DFT results

* N on O's site in amorphous In-Ga-Zn oxide (In:Ga:Zn = 10:1:1), at an O site originally bonded to Zn at 1.97 Å, In at 2.13 Å, Ga at 2.15 Å, In at 2.21 Å, Fermi level at the conduction band minimum, against ½N2 and ½O2: r²SCAN (remark: a learned potential made the glass; not checked against measurements, and a related check on crystals missed; a single hole may be bound too weakly; one site in one model) ΔEf (charge 0) 4.54 eV
* bare Ge(100), with buckled dimers (p(2×2)), C atom (in C2H5; bonded to 3 H and C) of reacted ZnEt2 (split into C2H5Zn (on Ge) and C2H5 (on Ge)), coverage 0.78 per nm²: HSE06 ΔSCF on r2SCAN+rVV10 geometries (remark: not checked against measurements; other products may be lower) core-level C 1s binding-energy shift (relative to C bonded to 3 H and C in gaseous ZnEt2) -0.91 eV
* F-terminated α-Al2O3(0001) (15.3 F/nm²), ligand transfer F* + AlCl3 → Cl* + AlFCl2, which hands Cl to a top Al atom (originally bonded to 3 O and 3 F), 1.37 nm² supercell: r2SCAN+rVV10 (remark: this method missed its lab check on barriers; a surface atom is also pulled from its site; the product has a lower form) overall activation barrier including product desorption (maximum energy increase from any state to a subsequent one) 3.04 eV
* gaseous WF3(NH2), name: amidotrifluorotungsten: ωB97M-V without VV10//ωB97X-D3(BJ) (remark: not checked against measurements) isotropic static electronic polarizability 8.08 Å³
* gas-phase reaction PtI → Pt + I: ωB97M(2)//PBE0-D3(BJ) (remark: not checked against measurements; spin-orbit coupling is treated only roughly; a ground state's spin is unsure; the program warned about an electronic state) reaction enthalpy for bond cleavage at 298 K 232.6 kJ mol⁻¹
* SrPdAs [P63/mmc], r2SCAN structure: PBEsol + Boltzmann transport with a constant mean free path (remark: not checked against measurements) orbital contribution to the transverse MR ratio (3-axis avg., B·λ = 100 T·nm) 0.37 %, orbital contribution to the transverse MR ratio (3-axis avg., B·λ = 1000 T·nm) 19 %, longitudinal Lorentz-force magnetoresistance Δρ/ρ0 (three-axis mean, B × mean free path = 100 T nm) 0.12 %, longitudinal Lorentz-force magnetoresistance Δρ/ρ0 (three-axis mean, B × mean free path = 1000 T nm) 2.8 %
* amorphous Si3N4 with 4.3 NH2 and 4.3 NH per nm², reaction [CHO2]* + HfCl4 → Cl* + [CHO2]HfCl3 at a full inhibitor layer of HCOOH (bound by HCOOH + NH2* → CHO2* + NH3; 4.3 per nm²), less one molecule per cell,, 1.16 nm² cell, gas at 10 Pa: transition-state theory on r2SCAN+rVV10 (remark: not checked against measurements; its edge-sharing tetrahedra may be unusually reactive; one patch of a glass that a learned potential made; the slab has a lower form; with estimated vibrations) Ea for desorption of the gaseous product (Arrhenius, 250 °C) 1.15 eV, log₁₀ of the Arrhenius prefactor for desorption of the gaseous reaction product, in s⁻¹, at 250 °C 18.8, log10 k in s⁻¹ for the product desorption step at 250 °C 7.8
* HfI4 + CH3OH → Hf(CH3O)I3 + HI (gas-phase protonolysis): PW6B95-D3(BJ)//ωB97X-D3(BJ) (remark: the same calculation in ωB97M-V missed its lab check on activation energies) enthalpy of activation at 298 K (singlet pathway, from separated reactants) 4.7 kJ mol⁻¹